## Cu₂MoO₅ (C2/m)
r2SCAN+U results
remark: the magnetic order is undecided
magnetic moment per atom: 0.12 Bohr magnetons per atom

## ordered Mg₀.₇₅Zn₀.₂₅Se (P-43m)
G0W0@r2SCAN (with r2SCAN's spin-orbit coupling added) results
theoretical min. direct gap (G0W0, incl. SOC): 3.93 eV
theoretical ΔEg (direct minus fundamental, SOC-corrected G0W0): 0.00 eV

## PbSb2O6-type SrSb₂O₆ (P-31m)
r2SCAN results
magnetic moment per atom: 0.00 Bohr magnetons per atom

## Sc₃RhO₆ (R-3)
G0W0@r2SCAN, before the exciton results
theoretical G0W0 band gap without excitonic effects: 3.84 eV

## LiMg₁₄AlO₁₆ (Pmmm)
r2SCAN results
average volume per atom: 9.2 Å3/atom

## Sc₃SbTe₂ (Immm)
r2SCAN+rVV10 results
particle elongation (Gibbs–Wulff construction): 1
flatness of the Wulff construction: 1.02
weighted surface energy of the Wulff shape: 0.60 J/m^2
E_f of a 5 nm nanoparticle: -1.130 eV per atom
degree of sphericity of the equilibrium crystal habit: 0.82

## Sc₂Ta₂C₃ (R-3m)
r2SCAN results
ρ: 8.55 g/cc
decomposition energy (negative if stable): 25 meV per atom
energy of cohesion: 7.41 eV per atom
DOS at the Fermi level: 0.20 per eV per atom

## BaGe4O9 (P321)
r2SCAN results
magnetic moment per atom: 0.00 Bohr magnetons per atom

## Ta3Al2C (P4132), interstitial S
r2SCAN results
net spin moment change of the simulation cell after inserting one sulfur atom: 0.00 μ_B

## Rh2VTe2 (Pbam)
r2SCAN+rVV10 results
largest atomic magnetic moment: 1.52 μ_B
magnetization: 0.00 T
magnitude of the spin polarisation of the Fermi-level density of states: 0.00 %
energy of the lowest non-ferromagnetic order relative to the ferromagnetic state: -38 meV per magnetic atom

## NaTaN₂ (P2/c), no spin
r2SCAN results
average volume per atom: 11.9 Å3/atom

## Mn₅Rh₆Ga (Cmmm)
r2SCAN results
largest atomic magnetic moment: 3.93 μ_B
magnetization: 0.00 T
magnitude of the spin polarisation of the Fermi-level density of states: 0.00 %
energy of the lowest non-ferromagnetic order relative to the ferromagnetic state: -26 meV per magnetic atom

## Ti₃B₃N (Cmcm), compare: mixture
PBEsol results
volume calculated with the PBEsol functional: 9.25 Å3/atom
PBEsol formation energy: -1.297 eV per atom

## Ca₂In (Pnma), (2 1 0) facet
r2SCAN results
remark: on (210), next to Ca
energy barrier for dissociating gaseous H₂ on the surface (r²SCAN): 0.03 eV
r2SCAN transition-state energy for H₂ dissociation: 0.03 eV

## brownmillerite Sr₂In₂O₅ (Ima2)
G0W0 with the Bethe-Salpeter equation (from r2SCAN) results
theoretical G0W0+BSE optical gap: 2.61 eV
lowest G₀W₀-BSE excitation energy at Q = 0: 2.61 eV
theoretical electron–hole binding energy counted in the optical gap E_opt: 0.23 eV

## Zn2Sn2As3N (C2), (201) surface
r2SCAN results
surface energy: 0.71 J/m^2

## YAsO₃ (R3m)
G0W0@r2SCAN, before the exciton results
theoretical G0W0 band gap without excitonic effects: 6.63 eV

## CuIn₃P₂Te₂ (Cmm2)
r2SCAN results
magnetic moment per atom: 0.00 Bohr magnetons per atom

## AgCuHgSnTe₄ (I-4), (1 0 5) facet
r2SCAN+rVV10 results
surface energy: 0.47 J/m^2

## minrecordite CaZn(CO₃)₂
r2SCAN+U results
ρ: 3.50 g/cc
decomposition energy (negative if stable): 1 meV per atom
measured: density 3.445 g/cm³ (minrecordite, calculated from measured cell, X-ray density)

## Li₂CoSnO₄ (P2/m)
r2SCAN+U results
magnetic moment per atom: 0.00 Bohr magnetons per atom

## FeCo₆Al₅ (P4/mmm)
r2SCAN results
formation energy from the elements: -0.48 eV per atom

## Ba₄Hf₃O₁₀ (I4/mmm)
r2SCAN results
rigidity modulus: 82 GPa
modulus of elasticity: 206 GPa

## BaRh₂Si₉ (C2/c)
PBEsol results
magnetic moment per atom: 0.00 Bohr magnetons per atom